HfH(cyclo[CCHCHCHCH])Cl adsorbed on Hf/N-terminated HfN(100) / rev-vdW-DF2 / longest intra-adsorbate C-C bond length 1.46 Å / intramolecular Hf–Cl bond length of the adsorbed species 2.47 Å / intramolecular Hf–H bond length of the adsorbed species 1.93 Å
cyclo[CH2CH2CH2CH2CH2](ads) on CoSi2(110), Co/Si-terminated / rev-vdW-DF2 / longest intra-adsorbate C-C bond length 1.55 Å
cyclo[CH(CH2CH3)CH2CH2CH2CH2] adsorbed on Al/Ru-terminated RuAl(110) / rev-vdW-DF2 / longest intra-adsorbate C-C bond length 1.55 Å / intramolecular C–H bond length of the adsorbed species 1.15 Å